First-principles data

Crystal	Symmetry	Method	Remark	Mixing enthalpy with respect to Im$\bar{3}$m Hf$_4$Ni$_7$Ge$_6$ and Im$\bar{3}$m Zr$_4$Ni$_7$Ge$_6$ [meV per atom]
Ni$_7$Zr$_2$Hf$_2$Ge$_6$	Fmmm	PBEsol	doubtful: it includes the strain energy of another functional's geometry	-0.805